{"compound": "Cd4MgS3Te2", "space_group": "I-4m2, no. 119", "method": "HLE16", "calculated largest energy gap near the Fermi level [eV]": 1.998, "calculated occupied-unoccupied gap [eV]": 1.998}
{"compound": "TlAgCs2F6", "space_group": "Fm-3m, no. 225", "method": "RS-DDH", "remark": "doubtful", "calculated largest energy gap near the Fermi level [eV]": 3.108}